{"formula": "monoclinic SO3", "sg": "P21/c", "case": "+3% biaxial strain in (001), no Poisson relaxation", "xc": "r2SCAN+D3(BJ)", "onset of strong absorption (10 per μm) [eV]": 6.981, "reflectance at 589 nm [%]": 6.281, "refractive index at 589 nm": 1.669, "extinction coefficient at 589 nm": 0.000, "refractive index at 193 nm": 2.006, "extinction coefficient at 193 nm": 0.004}
{"formula": "tetragonal Na2O", "sg": "I41/amd", "xc": "DFT (PBEsol)", "onset of strong absorption (10 per μm) [eV]": 1.687, "reflectance at 589 nm [%]": 13.84, "refractive index at 589 nm": 1.918, "extinction coefficient at 589 nm": 0.624, "refractive index at 193 nm": 1.190, "extinction coefficient at 193 nm": 0.569}
{"formula": "trigonal SbSeBr", "sg": "P3m1", "xc": "DFT-LDA", "onset of strong absorption (10 per μm) [eV]": 1.838, "reflectance at 589 nm [%]": 39.87, "refractive index at 589 nm": 4.309, "extinction coefficient at 589 nm": 0.690, "refractive index at 193 nm": 0.807, "extinction coefficient at 193 nm": 1.725}
{"formula": "orthorhombic HfSeTe", "sg": "I212121", "xc": "DFT (PBEsol)", "onset of strong absorption (10 per μm) [eV]": 1.774, "reflectance at 589 nm [%]": 33.97, "refractive index at 589 nm": 3.671, "extinction coefficient at 589 nm": 0.649, "refractive index at 193 nm": 1.714, "extinction coefficient at 193 nm": 1.364}
{"formula": "tetragonal Lu2InGa2N5", "sg": "I4mm", "xc": "SOGGA11", "onset of strong absorption (10 per μm) [eV]": 2.863, "reflectance at 589 nm [%]": 27.09, "refractive index at 589 nm": 3.144, "extinction coefficient at 589 nm": 0.277, "refractive index at 193 nm": 2.241, "extinction coefficient at 193 nm": 1.669}
{"formula": "Sn3HfS3Se5", "sg": "P3m1", "case": "-1% biaxial strain in the (0001) plane", "xc": "r2SCANh", "onset of strong absorption (10 per μm) [eV]": 2.597, "reflectance at 589 nm [%]": 28.37, "refractive index at 589 nm": 3.279, "extinction coefficient at 589 nm": 0.055, "refractive index at 193 nm": 2.541, "extinction coefficient at 193 nm": 2.236}
{"formula": "tetragonal AlHf2NbO8", "sg": "I-4m2", "xc": "HLE17", "onset of strong absorption (10 per μm) [eV]": 4.222, "reflectance at 589 nm [%]": 13.20, "refractive index at 589 nm": 2.142, "extinction coefficient at 589 nm": 0.000, "refractive index at 193 nm": 2.496, "extinction coefficient at 193 nm": 1.080}
{"formula": "trigonal Mg4ZnHgAs4", "sg": "P3m1", "case": "uniaxial [0001] strain of -3%", "xc": "DFT (r2SCAN)", "onset of strong absorption (10 per μm) [eV]": 1.732, "reflectance at 589 nm [%]": 41.02, "refractive index at 589 nm": 4.233, "extinction coefficient at 589 nm": 1.150, "refractive index at 193 nm": 1.146, "extinction coefficient at 193 nm": 2.582}
{"formula": "monoclinic Y2TaNbO8", "sg": "P2", "case": "lattice parameters set to In2TaNbO8 values", "xc": "hybrid DFT (HSE06)", "onset of strong absorption (10 per μm) [eV]": 5.827, "reflectance at 589 nm [%]": 12.43, "refractive index at 589 nm": 2.089, "extinction coefficient at 589 nm": 0.000, "refractive index at 193 nm": 2.886, "extinction coefficient at 193 nm": 0.573}
{"formula": "cubic CdSe", "sg": "I-43m", "case": "lattice parameters set to HgSe values", "lab value": "unstrained CdSe (phase not stated): refractive index 2.45 (wavelength 1-8 um)", "xc": "DFT (r2SCAN)", "onset of strong absorption (10 per μm) [eV]": 2.614, "reflectance at 589 nm [%]": 19.32, "refractive index at 589 nm": 2.529, "extinction coefficient at 589 nm": 0.291, "refractive index at 193 nm": 1.539, "extinction coefficient at 193 nm": 1.076}
{"formula": "BaCaMg4As4", "sg": "Cmmm", "xc": "DFT (PBEsol)", "onset of strong absorption (10 per μm) [eV]": 1.689, "reflectance at 589 nm [%]": 44.39, "refractive index at 589 nm": 4.377, "extinction coefficient at 589 nm": 1.603, "refractive index at 193 nm": 0.954, "extinction coefficient at 193 nm": 2.151}
{"formula": "orthorhombic SrSnO3", "sg": "Imma", "case": "biaxially strained by -2% in the (100) plane", "xc": "DFT (PBEsol)", "onset of strong absorption (10 per μm) [eV]": 3.479, "reflectance at 589 nm [%]": 14.04, "refractive index at 589 nm": 2.198, "extinction coefficient at 589 nm": 0.000, "refractive index at 193 nm": 2.607, "extinction coefficient at 193 nm": 0.644}
{"formula": "triclinic CH6N3O4Re", "sg": "P-1", "case": "pressure: 2 GPa", "xc": "DD-RSH-CAM+SOC", "onset of strong absorption (10 per μm) [eV]": 6.970, "reflectance at 589 nm [%]": 7.586, "refractive index at 589 nm": 1.760, "extinction coefficient at 589 nm": 0.000, "refractive index at 193 nm": 2.148, "extinction coefficient at 193 nm": 0.006}
{"formula": "BaP3", "sg": "P21/c", "xc": "revTPSS", "onset of strong absorption (10 per μm) [eV]": 1.913, "reflectance at 589 nm [%]": 39.07, "refractive index at 589 nm": 4.130, "extinction coefficient at 589 nm": 0.892, "refractive index at 193 nm": 1.900, "extinction coefficient at 193 nm": 2.199}
{"formula": "monoclinic Rb4Te3Se", "sg": "Pm", "xc": "DFT (r2SCAN)", "onset of strong absorption (10 per μm) [eV]": 1.878, "reflectance at 589 nm [%]": 28.72, "refractive index at 589 nm": 2.689, "refractive index at 193 nm": 1.563, "extinction coefficient at 193 nm": 1.601}
{"formula": "rhombohedral K2NaYCl6", "sg": "R-3", "case": "biaxially strained by -3% in the (0001) plane", "xc": "DFT (PBEsol)", "onset of strong absorption (10 per μm) [eV]": 5.444, "reflectance at 589 nm [%]": 7.912, "refractive index at 589 nm": 1.783, "extinction coefficient at 589 nm": 0.000, "refractive index at 193 nm": 1.540, "extinction coefficient at 193 nm": 0.502}
{"formula": "orthorhombic BiMoN3", "sg": "Ama2", "xc": "DFT (PBEsol)", "onset of strong absorption (10 per μm) [eV]": 1.296, "reflectance at 589 nm [%]": 41.78, "extinction coefficient at 589 nm": 1.370, "refractive index at 193 nm": 1.817, "extinction coefficient at 193 nm": 2.150}
{"formula": "Li2AgF3", "sg": "P-3m1", "case": "at 4.5 GPa", "xc": "DFT (r2SCAN)", "onset of strong absorption (10 per μm) [eV]": 4.391, "reflectance at 589 nm [%]": 7.385, "refractive index at 589 nm": 1.746, "extinction coefficient at 589 nm": 0.000, "refractive index at 193 nm": 1.644, "extinction coefficient at 193 nm": 0.696}
{"formula": "trigonal YGeTaO6", "sg": "P312", "case": "-3% biaxial strain in (0001), no Poisson relaxation", "xc": "hybrid DFT (HSE06)", "onset of strong absorption (10 per μm) [eV]": 6.128, "reflectance at 589 nm [%]": 10.93, "refractive index at 589 nm": 1.988, "extinction coefficient at 589 nm": 0.000, "refractive index at 193 nm": 2.839, "extinction coefficient at 193 nm": 0.454}
{"formula": "InSiTe3", "sg": "P-31m", "case": "+1.5% shear strain between [11-20] and [1-100]", "xc": "HSE06+D3(BJ)", "onset of strong absorption (10 per μm) [eV]": 1.845, "reflectance at 589 nm [%]": 37.35, "refractive index at 589 nm": 3.913, "extinction coefficient at 589 nm": 0.919, "refractive index at 193 nm": 1.713, "extinction coefficient at 193 nm": 2.593}
{"formula": "monoclinic InGa6P4Sb3", "sg": "Cm", "xc": "r2SCAN+D4", "onset of strong absorption (10 per μm) [eV]": 2.006, "reflectance at 589 nm [%]": 38.76, "refractive index at 589 nm": 4.214, "extinction coefficient at 589 nm": 0.584, "refractive index at 193 nm": 1.114, "extinction coefficient at 193 nm": 2.614}
{"formula": "cubic Ti4Co3IrBi4", "sg": "P-43m", "xc": "mBJ", "onset of strong absorption (10 per μm) [eV]": 1.589, "reflectance at 589 nm [%]": 59.87, "refractive index at 589 nm": 5.324, "extinction coefficient at 589 nm": 3.615, "refractive index at 193 nm": 1.582, "extinction coefficient at 193 nm": 2.211}
{"formula": "Bi4Ti3O12", "sg": "I4/mmm", "case": "at 5 GPa", "lab value": "Bi4Ti3O12 (phase not stated) at ambient pressure: refractive index 2.6725 (at 589 nm)", "xc": "DFT (PBEsol)", "onset of strong absorption (10 per μm) [eV]": 3.150, "reflectance at 589 nm [%]": 26.26, "refractive index at 589 nm": 3.102, "extinction coefficient at 589 nm": 0.000, "refractive index at 193 nm": 2.425, "extinction coefficient at 193 nm": 2.307}
{"formula": "trigonal BaHfAs2O8", "sg": "P-3m1", "xc": "hybrid DFT (HSE06)", "onset of strong absorption (10 per μm) [eV]": 6.944, "reflectance at 589 nm [%]": 7.003, "refractive index at 589 nm": 1.720, "extinction coefficient at 589 nm": 0.000, "refractive index at 193 nm": 2.098, "extinction coefficient at 193 nm": 0.011}